Computed values

Q: What does scalar-relativistic MP2 give for a two-atom system of uncharged K and Zr in free space (lowest-energy electronic solution found, head-on encounter, energy as ECM) (remark: not checked against measurements)?
A: The distance of closest approach (at 1 eV) is 2.342 Å, the distance of closest approach (at 3 eV) is 2.027 Å, the distance of closest approach (at 10 eV) is 1.695 Å, the distance of closest approach (at 30 eV) is 1.395 Å, the distance of closest approach (at 100 eV) is 1.074 Å and the distance of closest approach (at 300 eV) is 0.814 Å.

Q: What does scalar-relativistic CCSD(T) give for a system of two uncharged Pt atoms in free space (lowest-energy electronic solution found, head-on encounter, energy as ECM) (remark: not checked against measurements)?
A: The distance of closest approach (at 300 eV) is 1.020 Å.

Q: What does scalar-relativistic Hartree-Fock give for a two-atom system of uncharged Ga and Zr in free space (lowest-energy electronic solution found, head-on encounter, energy as ECM) (remark: not checked against measurements)?
A: The distance of closest approach (at 1000 eV) is 0.612 Å and the distance of closest approach (at 3000 eV) is 0.4316 Å.

Q: What does scalar-relativistic LDA give for an isolated pair of neutral Al and Fe atoms (lowest electronic state found, head-on collision, by centre-of-mass energy) (remark: not checked against measurements)?
A: The distance of closest approach (at 1 eV) is 1.614 Å, the distance of closest approach (at 3 eV) is 1.522 Å, the distance of closest approach (at 10 eV) is 1.334 Å, the distance of closest approach (at 30 eV) is 1.113 Å, the distance of closest approach (at 100 eV) is 0.876 Å and the distance of closest approach (at 300 eV) is 0.654 Å.

Task: estimate the scalar-relativistic PBE0 result for an isolated pair of neutral Cu and Se atoms (lowest electronic state found, head-on collision, by centre-of-mass energy) (remark: not checked against measurements).
Answer: distance of closest approach (at 1000 eV) 0.574 Å and distance of closest approach (at 3000 eV) 0.3998 Å

Task: estimate the scalar-relativistic r²SCAN result for a two-atom system of uncharged Al and K in free space (lowest-energy electronic solution found, head-on encounter, energy as ECM) (remark: not checked against measurements).
Answer: distance of closest approach (at 1000 eV) 0.4236 Å and distance of closest approach (at 3000 eV) 0.2593 Å

Task: estimate the scalar-relativistic LDA result for a two-atom system of uncharged In and Pb in free space (lowest-energy electronic solution found, head-on encounter, energy as ECM) (remark: not checked against measurements; lacks spin-orbit coupling, which matters here).
Answer: distance of closest approach (at 1 eV) 2.091 Å, distance of closest approach (at 3 eV) 1.979 Å, distance of closest approach (at 10 eV) 1.782 Å, distance of closest approach (at 30 eV) 1.551 Å and distance of closest approach (at 100 eV) 1.280 Å

Q: What does scalar-relativistic PBE0 give for a two-atom system of uncharged Cr and Hf in free space (lowest-energy electronic solution found, head-on encounter, energy as ECM) (remark: not checked against measurements; lacks spin-orbit coupling, which matters here)?
A: The distance of closest approach (at 1 eV) is 1.778 Å, the distance of closest approach (at 3 eV) is 1.650 Å, the distance of closest approach (at 10 eV) is 1.462 Å, the distance of closest approach (at 30 eV) is 1.265 Å and the distance of closest approach (at 100 eV) is 1.035 Å.

Task: estimate the scalar-relativistic LDA result for a two-atom system of uncharged Sc and Rh in free space (lowest-energy electronic solution found, head-on encounter, energy as ECM) (remark: not checked against measurements).
Answer: distance of closest approach (at 1 eV) 1.464 Å, distance of closest approach (at 3 eV) 1.431 Å, distance of closest approach (at 10 eV) 1.346 Å, distance of closest approach (at 30 eV) 1.207 Å, distance of closest approach (at 100 eV) 0.999 Å and distance of closest approach (at 300 eV) 0.797 Å

Task: estimate the scalar-relativistic CCSD(T) result for an isolated pair of neutral Li and Cl atoms (lowest electronic state found, head-on collision, by centre-of-mass energy) (remark: not checked against measurements; less sure, as one determinant describes the pair poorly).
Answer: distance of closest approach (at 3000 eV) 0.120 Å

Task: estimate the scalar-relativistic Hartree-Fock result for a two-atom system of uncharged Al and Tl in free space (lowest-energy electronic solution found, head-on encounter, energy as ECM) (remark: not checked against measurements).
Answer: distance of closest approach (at 300 eV) 0.823 Å, distance of closest approach (at 1000 eV) 0.575 Å and distance of closest approach (at 3000 eV) 0.400 Å

Q: What does scalar-relativistic MP2 give for an isolated pair of neutral Co and Sn atoms (lowest electronic state found, head-on collision, by centre-of-mass energy) (remark: not checked against measurements; far from CCSD(T), as second order isn't enough)?
A: The distance of closest approach (at 10 eV) is 1.525 Å and the distance of closest approach (at 30 eV) is 1.332 Å.

Task: estimate the scalar-relativistic LDA result for an isolated pair of neutral N and Cr atoms (lowest electronic state found, head-on collision, by centre-of-mass energy) (remark: not checked against measurements).
Answer: distance of closest approach (at 1 eV) 1.153 Å, distance of closest approach (at 3 eV) 1.117 Å, distance of closest approach (at 10 eV) 1.026 Å, distance of closest approach (at 30 eV) 0.888 Å, distance of closest approach (at 100 eV) 0.708 Å and distance of closest approach (at 300 eV) 0.537 Å

Task: estimate the scalar-relativistic MP2 result for a two-atom system of uncharged Zr and Re in free space (lowest-energy electronic solution found, head-on encounter, energy as ECM) (remark: not checked against measurements; lacks spin-orbit coupling, which matters here).
Answer: distance of closest approach (at 100 eV) 1.152 Å

Task: estimate the scalar-relativistic Hartree-Fock result for an isolated pair of neutral Se and Pb atoms (lowest electronic state found, head-on collision, by centre-of-mass energy) (remark: not checked against measurements; lacks spin-orbit coupling, which matters here).
Answer: distance of closest approach (at 1 eV) 1.975 Å, distance of closest approach (at 3 eV) 1.887 Å, distance of closest approach (at 10 eV) 1.712 Å, distance of closest approach (at 30 eV) 1.485 Å and distance of closest approach (at 100 eV) 1.202 Å

Task: estimate the scalar-relativistic r²SCAN result for a two-atom system of uncharged Se and Sb in free space (lowest-energy electronic solution found, head-on encounter, energy as ECM) (remark: not checked against measurements).
Answer: distance of closest approach (at 1000 eV) 0.669 Å and distance of closest approach (at 3000 eV) 0.4721 Å

Task: estimate the scalar-relativistic CCSD(T) result for a two-atom system of uncharged Cl and Cr in free space (lowest-energy electronic solution found, head-on encounter, energy as ECM) (remark: not checked against measurements).
Answer: distance of closest approach (at 1 eV) 1.635 Å, distance of closest approach (at 3 eV) 1.566 Å, distance of closest approach (at 10 eV) 1.412 Å, distance of closest approach (at 30 eV) 1.190 Å, distance of closest approach (at 100 eV) 0.914 Å and distance of closest approach (at 300 eV) 0.700 Å

Q: What does scalar-relativistic PBE0 give for a two-atom system of uncharged Re and Hg in free space (lowest-energy electronic solution found, head-on encounter, energy as ECM) (remark: not checked against measurements)?
A: The distance of closest approach (at 300 eV) is 1.023 Å, the distance of closest approach (at 1000 eV) is 0.781 Å and the distance of closest approach (at 3000 eV) is 0.590 Å.

Task: estimate the scalar-relativistic LDA result for a two-atom system of uncharged S and Mn in free space (lowest-energy electronic solution found, head-on encounter, energy as ECM) (remark: not checked against measurements).
Answer: distance of closest approach (at 1000 eV) 0.4642 Å and distance of closest approach (at 3000 eV) 0.3078 Å

Q: What does scalar-relativistic r²SCAN give for a two-atom system of uncharged Al and Ir in free space (lowest-energy electronic solution found, head-on encounter, energy as ECM) (remark: not checked against measurements; lacks spin-orbit coupling, which matters here)?
A: The distance of closest approach (at 1 eV) is 1.689 Å, the distance of closest approach (at 3 eV) is 1.626 Å, the distance of closest approach (at 10 eV) is 1.479 Å, the distance of closest approach (at 30 eV) is 1.274 Å and the distance of closest approach (at 100 eV) is 1.024 Å.

Task: estimate the scalar-relativistic Hartree-Fock result for a two-atom system of uncharged Na and Ar in free space (lowest-energy electronic solution found, head-on encounter, energy as ECM) (remark: not checked against measurements).
Answer: distance of closest approach (at 1 eV) 2.180 Å, distance of closest approach (at 3 eV) 1.852 Å, distance of closest approach (at 10 eV) 1.525 Å, distance of closest approach (at 30 eV) 1.216 Å, distance of closest approach (at 100 eV) 0.846 Å and distance of closest approach (at 300 eV) 0.606 Å

Q: What does scalar-relativistic ωB97M-V give for a two-atom system of uncharged B and S in free space (lowest-energy electronic solution found, head-on encounter, energy as ECM) (remark: not checked against measurements)?
A: The distance of closest approach (at 1000 eV) is 0.2831 Å and the distance of closest approach (at 3000 eV) is 0.1562 Å.

Q: What does scalar-relativistic MP2 give for an isolated pair of neutral P atoms (lowest electronic state found, head-on collision, by centre-of-mass energy) (remark: not checked against measurements)?
A: The distance of closest approach (at 1 eV) is 1.487 Å, the distance of closest approach (at 3 eV) is 1.441 Å, the distance of closest approach (at 10 eV) is 1.331 Å, the distance of closest approach (at 30 eV) is 1.157 Å, the distance of closest approach (at 100 eV) is 0.878 Å and the distance of closest approach (at 300 eV) is 0.626 Å.

Task: estimate the scalar-relativistic Hartree-Fock result for a two-atom system of uncharged Fe and Rh in free space (lowest-energy electronic solution found, head-on encounter, energy as ECM) (remark: not checked against measurements).
Answer: distance of closest approach (at 3 eV) 1.902 Å, distance of closest approach (at 10 eV) 1.595 Å, distance of closest approach (at 30 eV) 1.307 Å, distance of closest approach (at 100 eV) 1.026 Å, distance of closest approach (at 300 eV) 0.806 Å and distance of closest approach (at 1000 eV) 0.602 Å